DFT results

[DFT-LDA] wurtzite AlN with La on 33.3% of the cation sites, (0001) film at -2% biaxial strain, one quasi-random Al32La16N48 cell, uniform polarization reversal through the layered hexagonal structure (remark: not checked against measurements): energy of the reversed state relative to the start, with the dopants left in place = 12.5 meV per formula unit, spontaneous polarization (half the charge switched along c) = 123.5 μC/cm²
[r2SCAN+rVV10] ClF3 on bare tetragonal rutile SnO2(110), coverage 0.78 per nm², intact (remark: at best metastable, as a reacted form is lower in r2SCAN+rVV10): net Bader charge on the adsorbate = 0.01 e, vacuum level shift on adsorption = -0.73 eV
[r²SCAN] ferroelectric LiNbO3 (R3c), W on Nb's site (remark: the spin is unsure; this charge state isn't settled): local moment on the W atom (charge -1, in its PAW sphere) = 0.80 μB
[HSE] wurtzite GaN, vacancy–hydrogen complex (V_Ga–H_i), charge +1, spin 3/2, about Cs symmetry, nucleus: H with 1 N at 1.02 Å, part of the defect, 2.7 Å from the atom with the most spin (remark: a state with opposed spins is lower; the ground state is unsure): isotropic ¹H hyperfine coupling a = 0.08 MHz, axial ¹H hyperfine coupling b (A∥ = a + 2b) = 1.64 MHz, net spin on the atom (in its Voronoi cell) = 0.040 electrons, net p spin on the atom (in its PAW sphere) = 0.001 electrons
[ωB97M-V//ωB97X-D3(BJ)] gas-phase ion-pair formation e⁻ + nHexNH2 → CH3CH2CH2CH2CH2⁻ + CH2NH2⁺ + e⁻, parent molecule: hexylamine (remark: not checked against measurements): thermochemical threshold energy at 0 K = 9.70 eV
[r2SCAN+rVV10] BuNH2 adsorbed on bare Ru(0001), coverage 0.99 per nm², intact: shortest bond from adsorbate N to surface Ru = 2.21 Å, largest change in C-N bond length on adsorption = 0.022 Å, largest change in C-H bond length on adsorption = 0.018 Å, largest change in C-C bond length on adsorption = -0.013 Å
[RPBE] CuAl (C2/m), Cu_Al-V_Al pair, cell with β = 125° (remark: the same calculation in r2SCAN missed its lab check on diffusion in compounds; its lowest form is Cu vacancy plus 2 × Cu on Al's site): effective formation energy (stoichiometric crystal at 300 °C) = 1.10 eV
[r²SCAN] amorphous phase of In-Ga-Zn-O with 3:1:2 cation stoichiometry, Zn atom (bonded to 4 O at 1.89 to 2.09 Å), defect-free, quenched sample 1 (remark: such values missed their lab check; a learned potential made the glass): quadrupole coupling C_Q of ⁶⁷Zn = 29.2 MHz, field-gradient asymmetry η = 0.54
[harmonic transition-state theory on optB88-vdW//rev-vdW-DF2] bond scission of adsorbed CH3Cl that gives CH3* and Cl* on molybdenum (111) (remark: the same calculation in rev-vdW-DF2 missed its lab check on barriers): log10 of the forward rate constant in s⁻¹ (200 °C) = 9.4, log10 of the forward rate constant in s⁻¹ (300 °C) = 9.9, log10 of the forward rate constant in s⁻¹ (400 °C) = 10.2, log10 of the backward rate constant in s⁻¹ (300 °C, per site at unit coverages) = -10.5, log10 of the reaction probability per collision from the gas (300 °C) = -0.1
[scalar-relativistic MP2] free pair of neutral aluminum and gold atoms, lowest electronic state found, relative to the separate atoms (remark: not checked against measurements): interaction energy (2 Å apart) = -2.829 eV
[binary-encounter-Bethe (BEB) theory on Hartree-Fock orbitals with an ωB97M-V threshold] gaseous Me2C=CH2, name: isobutene (remark: not checked against measurements): total electron-impact ionization cross section at 10 eV = 0.120 Å², total electron-impact ionization cross section at 12 eV = 0.471 Å², total electron-impact ionization cross section at 15 eV = 1.18 Å², total electron-impact ionization cross section at 20 eV = 3.33 Å², total electron-impact ionization cross section at 30 eV = 6.72 Å², total electron-impact ionization cross section at 50 eV = 9.60 Å²
[GGA-PBEsol] amorphous SiO2 with 4.1 OH per nm², band of the symmetric Si-Cl stretch of Cl bonded to Si (mixed with the motion of the slab's own bonds; skeletal bend at Si bonded to three Cl and O; one mode per cell) at the reacting site before the step O-H* + O-SiCl3* → (O)2SiCl2* + HCl (earlier: SiCl4 binds at O-H and loses Cl as HCl), 1.5 nm² cell (remark: not checked against measurements; one small patch, and a learned potential made the glass; less sure, as it couples to atoms that were held): infrared intensity (per cell, field normal to the surface) = 13 km/mol
[a collision-limit estimate on ωB97M-V//PBE0-D3(BJ)] gas-phase reaction Ga(MeCp)3 → Ga(MeCp)2 + MeCp (remark: not checked against measurements): log10 of an upper bound on the high-pressure rate constant in s⁻¹ (200 °C) = -5.3, log10 of an upper bound on the high-pressure rate constant in s⁻¹ (300 °C) = -0.6, log10 of an upper bound on the high-pressure rate constant in s⁻¹ (400 °C) = 2.6
[RPBE//rev-vdW-DF2] reaction Al(dmap)(CH3)* → Al(dmap)* + CH3* on Al-terminated θ-CuAl2(001), dmap: 1-dimethylamino-2-propoxide: activation barrier from the adsorbed reactant = 0.69 eV
[(RPA+rSE)@PBEsol//r2SCAN+rVV10] HCl-adsorbed a-Al2O3 (5.4 HCl/nm², initially bare surface), reaction HCl(g) → HCl(surface, split or whole), 1.11 nm² cell (remark: not checked against measurements; a rebuilt layer, which a real surface needn't reach; one patch of a glass that a learned potential made): mean reaction energy (from zero up to this coverage) = -1.35 eV
[ωB97X-D3(BJ)] gaseous MoCl5(SH)⁻, doublet, anion of: pentachloro(sulfanyl)molybdenum: highest Hirshfeld spin population on one Cl atom = 0.07, Hirshfeld spin population on the sulfanyl ligand = -0.05
[rev-vdW-DF2] adlayer of NH on Si-terminated IrSi(011) (axes b < a < c), 1.57 nm² cell (remark: not checked against measurements; the surface itself rearranges; the thin slab's top layer has slid): mean formation energy per adsorbate (13.3 per nm², against NH3(g) and H2(g)) = 0.41 eV
[scalar-relativistic PBE0] free pair of neutral neon and zirconium atoms, lowest electronic state found, head-on collision, by centre-of-mass energy (remark: not checked against measurements): distance of closest approach (at 1 eV) = 2.030 Å, distance of closest approach (at 3 eV) = 1.747 Å, distance of closest approach (at 10 eV) = 1.460 Å, distance of closest approach (at 30 eV) = 1.195 Å, distance of closest approach (at 100 eV) = 0.903 Å, distance of closest approach (at 300 eV) = 0.681 Å
[ωB97X-D3(BJ)] vapor-phase conversion of RhCl(PF3) into RhH(NH2)Cl(PF3) via NH3 oxidative addition: Hirshfeld charge on the Rh in the first reactant = 0.35 e, N-H distance (reacting bond in the second reactant) = 1.01 Å, N-H Mayer bond order (reacting bond in the second reactant) = 1.00, Hirshfeld charge on the N in the second reactant = -0.33 e
[r2SCAN ΔSCF on r2SCAN+rVV10 geometries] clean cubic TaN(100) in a distorted geometry, Cl atom (bonded to Al) of intact adsorbed AlCl3, coverage 0.65 per nm² (remark: not checked against measurements; the thin slab distorts; the surface is metastable, as it has a lower form; the slab is probably too thin, so it may be 0.4 eV off): core-level Cl 2p3/2 binding-energy shift (relative to Cl bonded to Al in gaseous AlCl3, after adding the adsorbate-free surface's work function) = -2.79 eV, initial-state part of the Cl 2p3/2 shift (relative to Cl bonded to Al in gaseous AlCl3, after adding the adsorbate-free surface's work function) = -1.07 eV, final-state (screening) part of the Cl 2p3/2 shift (relative to Cl bonded to Al in gaseous AlCl3, after adding the adsorbate-free surface's work function) = -1.72 eV
[PBE0-D3(BJ)/SMD//B3LYP-D4] Ge–H bond cleavage in Ge(OH)3-H by HF2⁻ in aqueous solution, 3 further explicit waters, etchant at 1 mol/L, associative path (remark: this method missed its lab check): Gibbs energy of the reactant complex relative to the separated reactants (25 °C) = 8.6 kJ/mol, Gibbs energy of the first transition state relative to the separated reactants (Ge-F forms, 25 °C) = 38.0 kJ/mol, Gibbs energy of the intermediate relative to the separated reactants (adduct, 25 °C) = 29.8 kJ/mol, Gibbs energy of the second transition state relative to the separated reactants (Ge-H breaks and H transfer, 25 °C) = 109.2 kJ/mol, Gibbs energy of the product complex relative to the separated reactants (25 °C) = -16.0 kJ/mol
[HISS + transition-state theory with a kT/h prefactor] oxygen vacancy (V_O) close to the interface between amorphous Al2O3 and amorphous InGaZnO4, 0.2 Å into the amorphous InGaZnO4 from interface 1, total charge +1, reaction: H in the O vacancy → the vacancy + H on a nearby anion (remark: one path at one site in one model; the products have a lower arrangement; not checked against measurements): log10 of the zero-point-corrected reverse rate per second (at 125 °C) = -1.8, log10 of the zero-point-corrected reverse rate per second (at 400 °C) = 4.5
[transition-state theory on rev-vdW-DF2//r2SCAN+rVV10] NiAl(110) (clean surface), aniline adsorbed, 0.92 nm² cell (remark: not checked against measurements): Arrhenius activation energy of molecular desorption (250 °C) = 0.86 eV, log10 of the rate constant of molecular desorption in s⁻¹ (150 °C) = 7.2, log10 of the rate constant of molecular desorption in s⁻¹ (250 °C) = 9.2, log10 of the rate constant of molecular desorption in s⁻¹ (350 °C) = 10.5, log10 of the rate constant of molecular desorption in s⁻¹ (450 °C) = 11.4
[rev-vdW-DF2//r2SCAN+rVV10] initially clean β-Si3N4(10-10) surface after adsorption of 6.8 HCl molecules per nm², removal of one surface atom as NH3(g), 1.32 nm² cell (remark: not checked against measurements; a rebuilt layer, which a real surface needn't reach; an upper bound): removal energy (at the easiest site found, with any ligands taken from the surface) = 5.25 eV